Simulation summary

OCH3-terminated α-cristobalite SiO2(101) (4.9 OCH3/nm²), tricarbonyl(trimethylenemethane)ruthenium adsorbed, A = 1.63 nm², P = 10 Pa by transition-state theory on rev-vdW-DF2//r2SCAN+rVV10 (remark: not checked against measurements) -> log10 of the equilibrium fractional coverage by the intact molecule, ignoring reactions (250 °C) -9.8
AlN(0001), with NH2 on three in four of the top Al atoms and NH3 on the rest, carrying the product of Mo(C6H6)2 → Mo(C6H6)* + C6H6, reaction Mo(C6H6)* + H2 → Mo(H2)* + C6H6 (with the co-reactant's H-H bond parted), 1.00 nm² cell by HSE06-D3(BJ)//r2SCAN+rVV10 (remark: not checked against measurements; its electronic state is in doubt; the polar slab has an unscreened field; the precursor's own reaction is doubtful) -> reaction energy (from the separated reactants to the separated products) 1.43 eV